Q: What does harmonic transition-state theory on optB88-vdW//rev-vdW-DF2 give for the reaction Ir(cyclo[CH2CH2CHCHCH2CHCHCH])(MeCp)* → Ir(MeCp)* + cyclo[CH2CH2CHCHCH2CHCHCH]* on Ir(100) (remark: the same calculation in rev-vdW-DF2 missed its lab check on barriers; close to its periodic image, so may depend on the cell's size; DFT didn't follow the whole path)?
A: The log10 of the backward rate constant in s⁻¹ (300 °C, per site at unit coverages) is -5.5.